First-principles data

* InGa₂AlSb₄ (C2/m, #12): HSE06 hybrid DFT density of states N(E) averaged over approximately E_F ± 0.2 eV 0.416 states/eV per atom
* Rb₂YScS₄ (P2/m, #10): r²SCAN+D3(BJ)-ATM (remark: doubtful) effective mass of electrons 0.66 m0
* SrB₂PtO₆ (R-3, #148), under biaxial strain of +2% in the (11-20) plane: PET-MAD-S 1.6 (machine-learned potential) cell volume per atom 11.9 A^3/atom
* SnPbSi₂O₈ (Cmm2, #35): DFT-LDA effective mass of electrons 0.23 m0
* ScTaO4 (I41/amd): r2SCAN meta-GGA cell volume per atom 13.1 A^3/atom
* Pt₃Ni₂Au (P4/mmm, #123): HISS calculated bandgap 0.00 eV
* In₃Al₃N₂Sb₄ (P3m1, #156): HSE06 hybrid DFT ΔH_f 0.13 eV/atom
* MgScNO (P4/mmm, #123): DFT (PBEsol) K_0 186 GPa
* Cu₃MoN₄ (Pmn2₁, #31): r2SCAN meta-GGA ΔH_f 0.28 eV/atom
* AlAsO₄ (P2₁, #4): MACE-MPA-0 (machine-learned potential) ΔH_f -2.15 eV/atom [experiment: AlAsO4 (P3121): formation enthalpy = -1431.1 kJ/mol (298.15 K)]
* KNaAu₂Se₂ (Amm2, #38): MACE-MPA-0+D3(BJ) (machine-learned potential) (remark: doubtful: it relaxed to a cell whose proportions differ from the given one's by over 8%) cell volume per atom 26.6 A^3/atom
* Bi₂Sb₂SSeTe₄ (Cm, #8), uniaxially strained by +1% along [001]: rVV10 E_strained − E_unstrained 0.470 meV per atom, uniaxial tensile stress (negative in compression) 0.474 GPa